First-principles data

[PET-MAD-S 1.6 (machine-learned potential)] ScZr4Ru5 [P4/mmm]: cell volume per atom = 17 Å³ per atom
[r2SCAN] (001)-oriented CsMoO3 surface [P21/m, monoclinic], 14.2 Å slab: highest spin magnetic moment among all atomic sites = 0.904 Bohr magnetons
[r2SCAN] calcium ruthenium trioxide [R-3c, rhombohedral] (remark: doubtful): net magnetization = 0.4 μB/atom
[PBEsol] Ti3Ru2 [P4/mmm], neutral Ti-on-Ru antisite (site 2 of 2), 40-atom cell: DOS within ~0.4 eV of E_F = 0.709 states/eV per atom
[PBEsol] CdHgZnSe3 [Cm, monoclinic]: cell volume per atom = 26 Å³ per atom
[GAM] anti-CdI2-type dititanium oxide [P-3m1, trigonal], bismuth-on-titanium substitution, sublattice concentration 1/18 (remark: doubtful: it includes the strain energy of another functional's geometry): ΔE_sub = 3.5 eV
[HISS] BaPdCl4 [Pbcn], (010) surface, 6.2 Å film: calculated band gap = 4.0 eV
[r2SCAN] (101)-oriented Nb2Co surface [I4/mcm, tetragonal], 7.7 Å slab: DOS within ~0.2 eV of E_F = 1.121 states/eV per atom
[PBEsol] K2HOBr [P21/m], (100) surface, 6.3 Å film: E_vac − E_CBM = 1.1 eV
[LDA] PdCuAu3 [Cm, monoclinic] (remark: doubtful: it includes the strain energy of another functional's geometry): enthalpy of formation = 0.0 eV per atom
[PBEsol+SOC] (110)-oriented zircon-type EuCrO4 surface, 5.2 Å slab: net magnetization = 1.2 μB/atom
[r2SCAN] Hf7TiC8 [R-3m, rhombohedral], tungsten-on-hafnium substitution (site 2 of 4), sublattice concentration 1/21: ΔE_sub = 2.0 eV
[sX-LDA] BaSn2O3 [Pca21, orthorhombic], neutral oxygen vacancy (site 3 of 3), supercell of 24 atoms: calculated max. energy gap near E_F = 0.914 eV, calculated energy of the lowest unoccupied state relative to the highest occupied state = 0.914 eV
[PBEsol] Nb2CoIr5 [I4/mmm, tetragonal]: cell volume per atom = 14 Å³ per atom
[rev-vdW-DF2] BaBi2O4 [C2/m]: enthalpy of formation = -1.9 eV per atom
[PET-OMAD-S (machine-learned potential)] BaPtSi3 [I4mm], (100) surface, 6.6 Å film: surface formation energy = 0.9 J m-2
[LDA+U] vanadium oxydibromide [Immm, orthorhombic]: net magnetization = 0.2 μB/atom
[SevenNet-0 (machine-learned potential)] RbMgCrF6 [P312, trigonal]: K_0 = 31 GPa
[HSE06] Be2Zn2STe3 [P-4m2, tetragonal], gold-on-beryllium substitution, sublattice concentration 1/8 (remark: doubtful: it includes the strain energy of another functional's geometry): ΔE_sub = 1.7 eV
[SG4] BaNi2Ge [R-3m, rhombohedral]: DOS within ~0.4 eV of E_F = 0.716 states/eV per atom
[BEEF-vdW] hcp titanium: DOS within ~0.4 eV of E_F = 1.360 states/eV per atom
[PBEsol] Co3Si [P63/mmc, hexagonal], silver-on-cobalt substitution, sublattice concentration 1/18: ΔE_sub = 2.1 eV
[MACE-MPA-0 (machine-learned potential)] CaPd2In7 [I4/mmm], neutral In vacancy (10-fold site), 30-atom cell, from the pure elements: formation enthalpy = 1.5 eV
[rVV10] InBiS [C2/m, monoclinic], atomically thin sheet, 2-layer stack: hole conductivity effective mass (directional harmonic mean) = 0.143 m_e
[LDA] (001)-oriented CsTl2NbTe4 surface [I-42m, tetragonal], 18.0 Å slab: ionization potential = 5.5 eV
[HSE06] RuPtZnAl [F-43m, cubic], neutral zinc antisite on the ruthenium site, supercell of 32 atoms: DOS within ~0.4 eV of E_F = 0.172 states/eV per atom
[PBEsol] Sc5Al3 [I4/mmm], (100) surface, 10.9 Å film: surface formation energy = 1.4 J m-2
[r2SCAN] FeCuO3 [R-3], neutral Cu-on-Fe antisite, 40-atom cell (remark: not the ground state; doubtful): total spin moment per cell = 19 Bohr magnetons
[r2SCAN] Mn2AgAl3 [P4/mmm, tetragonal], neutral aluminum vacancy (next to 4 Al and 8 Mn), 24-atom cell, chemical potentials of the pure elements: formation enthalpy = 2.5 eV
[r2SCAN] Ba3Pb5 [Cmcm], As substituting for Pb (11-fold site), 1 in 20: DOS within ~0.4 eV of E_F = 0.432 states/eV per atom
[PBEsol] BaYAgS2Se [Cmcm, orthorhombic], arsenic-on-selenium substitution, sublattice concentration 1/6 (remark: doubtful): ΔE_sub = 2.1 eV
[r2SCAN] ZrPd5Zn4 [P4/mmm, tetragonal]: a = 3.028 Å, c-axis length = 16.09 Å, theoretical density = 9.962 g cm⁻³, average nearest-neighbor distance = 2.651 Å, shortest interatomic contact = 2.618 Å